DFT results

crystal	space group	case	functional	remark	result
ordered InSe<sub>0.5</sub>S<sub>0.5</sub>	P-6m2	+2% (0001) biaxial strain	r²SCAN+D3(BJ)	-	V/N 28.7 Å3/atom
molybdenum rhenium telluride (MoReTe<sub>4</sub>)	P-6m2	-	vdW-DF-cx	-	formation enthalpy 0.04 eV/atom
Na<sub>3</sub>AsSe<sub>4</sub>	P-42<sub>1</sub>c	at 3 GPa	PET-OMAD-S (machine-learned potential)	-	V/N 21.8 Å3/atom
rubidium magnesium chromium fluoride (RbMgCrF<sub>7</sub>)	Cmcm	-	PBE+U	-	formation enthalpy -3.09 eV/atom
ordered PdSn<sub>0.5</sub>Ge<sub>0.5</sub>	Pmn2<sub>1</sub>	-3% axial strain in the [100] direction	rVV10	-	V/N 18.8 Å3/atom
ordered Hf<sub>0.25</sub>Ti<sub>0.75</sub>Si<sub>0.5</sub>Ge<sub>0.5</sub>	Pm	-2.25% (001) biaxial strain	r²SCAN	-	longest Ge–X distance (X = first-shell neighbor) 2.991 Å; out-of-plane strain normal to (001) 2.139 %
AgBiPI	R3m	-	r²SCAN+D4	-	formation enthalpy -0.14 eV/atom
HfVSe4	-	sheet, +4% biaxial strain in its plane	GGA-PBEsol	-	N(E) within ~0.2 eV of E<sub>F</sub> 0.547 states/eV per atom; spin polarization near the Fermi level 86.49 %; largest single-site spin moment (m<sub>max</sub>) 1.208 μB; strain energy 26.62 meV atom⁻¹; average in-plane stress (tensile positive) 2.763 N/m
rubidium copper titanium nitride (RbCuTiN<sub>2</sub>)	P-4m2	-	MACE-MPA-0 (machine-learned potential)	without LO-TO splitting	top zone-centre optical mode 472 cm⁻¹
MnS	R-3m	-2.4% biaxial strain in the (0001) plane	SevenNet-0 (machine-learned potential)	-	strain energy 6.963 meV atom⁻¹; mean in-plane stress (negative in compression) -2.863 GPa
Ni4MnCu3	I4/mmm	+1% biaxial strain in the (001) plane	GGA-PBE	-	largest single-site spin moment (m<sub>max</sub>) 3.341 μB; strain energy 0.896 meV atom⁻¹; mean in-plane stress (negative in compression) 1.226 GPa
tantalum niobium nitride (Ta<sub>2</sub>NbN<sub>3</sub>)	Cm	+1% (001) biaxial strain	GGA-PBE	-	V/N 11.1 Å3/atom
NbWGeSi3	Amm2	+1.2% biaxial strain in the (100) plane	PET-OMat-S (machine-learned potential)	-	strain energy 6.238 meV atom⁻¹; mean in-plane stress (negative in compression) 5.402 GPa
scandium indium aluminum nitride (ScInAlN<sub>3</sub>)	P3m1	shear strain of +1.8% between the [1-100] and [0001] directions	GGA-PBE	-	mean nearest-neighbor separation 2.175 Å; shortest In nearest-neighbour distance 2.269 Å; longest In–X distance (X = first-shell neighbor) 2.345 Å
ordered Ge<sub>0.5</sub>Si<sub>0.5</sub>O<sub>2</sub>	P2<sub>1</sub>	at 2 GPa	GGA-PBEsol	-	calculated smallest direct gap 4.484 eV
sodium iron zinc arsenide (Na<sub>4</sub>Fe<sub>3</sub>ZnAs<sub>4</sub>)	Pmm2	-	GGA-PBE	-	V/N 19.0 Å3/atom